First-principles data

Within rVV10, triclinic C16H16N2Te4 (No. 2) is found to have a cell volume per atom of 12 Å^3/atom.
Within PET-OMat-S+D3(BJ) (machine-learned potential), Sb4S3Te3 (Cm) is found to have an E_form of -0.2 eV/atom.
monoclinic La2AgN2O (No. 12) was studied in DFT (r2SCAN), where its orientationally averaged effective hole mass (harmonic average) equals 0.576 mₑ.
trigonal francium hafnium hydride Fr2HfH6 (No. 164) was studied in PET-MAD-S 1.6+D3(BJ) (machine-learned potential), where its E_form equals -0.1 eV/atom.
rhombohedral calcium bismuth titanium oxide CaBi2TiO6 (No. 146) was studied in SevenNet-0 (machine-learned potential), where its c44 equals 28.07 GPa, its Poisson's ratio from the Hill-averaged bulk and shear moduli equals 0.323, its vL (polycrystal) equals 4.024 km/s, its polycrystalline transverse sound velocity equals 2.056 km/s and its Debye temperature derived from elastic moduli equals 281.2 K.
orthorhombic ordered Ba0.5Ca0.5TiO3 (No. 25) (on the lattice of BaSrTi2O6) was studied in hybrid DFT (HSE06) (remark: without LO-TO splitting), where its ω_max(Γ) equals 817 cm⁻¹.
orthorhombic lead cadmium sulfide Pb4CdS5 (No. 71) was studied in DFT (PBEsol), where its theoretical minimum direct band gap equals 0.659 eV.
tetragonal ordered LaAs0.8Sb0.2 (No. 139) (+0.75% biaxial strain in the (001) plane) was studied in DFT (r2SCAN), where its cell volume per atom equals 31 Å^3/atom.
Within DFT (r2SCAN), orthorhombic TaTi3C2Ge2 (No. 25) (+1.6% uniaxial strain along [001], other dimensions held) is found to have an average distance from each atom to its closest neighbor of 2.323 Å, a shortest Ta nearest-neighbour distance of 2.235 Å and a maximum distance from Ta to its first-shell neighbors of 2.235 Å.
monoclinic calcium gallium silicide Ca3Ga4Si2 (No. 12) (+2% uniaxial strain along [100]) was studied in DFT (PBEsol), where its density of states N(E) averaged over approximately EF ± 0.2 eV equals 0.301 states/eV per atom, its elastic strain energy equals 1.915 meV per atom and its stress along the uniaxial loading direction (positive for tension) equals 1.562 GPa.
Within DFT (r2SCAN), trigonal intermetallic Ni3PdPt4Bi8 (No. 164) is found to have a theoretical electronic band gap of 0.0 eV.
orthorhombic Ba4AsCl5 (No. 71) (on the lattice of Ba4AsBr5) was studied in DD-r2SCANH, where its theoretical electronic band gap equals 3.4 eV.
Within HSEsol, tetragonal intermetallic ScPt6Cd (No. 123) is found to have a cell volume per atom of 15 Å^3/atom.
orthorhombic gold bismuth antimonide Au12Bi3Sb (No. 42) (on the lattice of Au12Sn3Sb) was studied in DFT (PBEsol) (remark: doubtful: it relaxed to a cell whose proportions differ from the given one's by over 8%), where its density of states N(E) averaged over approximately EF ± 0.4 eV equals 0.313 states/eV per atom.
Within vdW-DF-C09, monoclinic intermetallic Rh3Cu7 (No. 8) (remark: doubtful: it includes the strain energy of another functional's geometry) is found to have an E_form of 0.1 eV/atom.
Within hybrid DFT (HSE06), orthorhombic vanadium molybdenum carbide V3MoC4 (No. 74) (remark: doubtful: it includes the strain energy of another functional's geometry) is found to have a relative energy vs. P4/mmm ordering of -5.304 meV per atom.
hexagonal TiNi3SiGe (No. 187) (at 2 GPa) was studied in DFT (LDA), where its theoretical electronic band gap equals 0.0 eV.
triclinic silver bismuth gallium selenide Ag2BiGaSe4 (No. 2) (P-1 order) was studied in MS-PBEl (remark: doubtful: it includes the strain energy of another functional's geometry), where its relative energy vs. C2/m ordering equals -95.50 meV per atom.
Within r2SCAN+D3(BJ), trigonal PS (No. 164) is found to have a theoretical minimum direct band gap of 0.321 eV.
Within DFT (PBEsol), rhombohedral magnesium cadmium zinc oxide Mg3CdZn3O7 (No. 160) (-2.4% biaxial strain in the (0001) plane) is found to have an orientationally averaged effective hole mass (harmonic average) of 0.581 mₑ, an elastic strain energy of 10.75 meV per atom and a mean biaxial stress (tension positive) of -5.672 GPa.
tetragonal ordered CaMg0.5Zn1.5Ag2 (No. 115) was studied in PBEsol+D3(BJ), where its density of states N(E) averaged over approximately EF ± 0.2 eV equals 0.435 states/eV per atom.
Within rev-vdW-DF2, HfNbSe2Te2 (P3m1) (remark: doubtful: it includes the strain energy of another functional's geometry) is found to have an E_form of -0.8 eV/atom.
rhombohedral ordered RbAu3Sn0.5Ge0.5 (No. 160) was studied in DFT (LDA) (remark: doubtful: it includes the strain energy of another functional's geometry), where its E_form equals -0.1 eV/atom.
Within DFT (PBEsol), cubic Ti6GeSb (No. 200) is found to have a frequency of the lowest Γ-point optical mode (negative values denote imaginary frequencies) of 114.6 cm⁻¹.